Simulation summary

methyl-terminated amorphous SiO2 with residual OH (2.8 Si-CH3 and 1.4 OH per nm²), a model of SiOCH, reaction OH* + iPrOH → OiPr* + H2O (iPrOH = isopropanol), 1.45 nm² cell, gas at 10 Pa by transition-state theory on optB88-vdW//r²SCAN+rVV10 (remark: r2SCAN+rVV10 missed its lab check on sticking probabilities; one patch of a glass that a learned potential made; the slab may have a lower form) → activation energy for reaction out of the adsorbed state from the Arrhenius equation at 250 °C 1.27 eV, log10 of the forward rate constant from the adsorbed state (s⁻¹) at 250 °C -0.8, log10(k_rev/s⁻¹) at 250 °C 0.8, log10 of the reactive uptake coefficient at 250 °C -9.6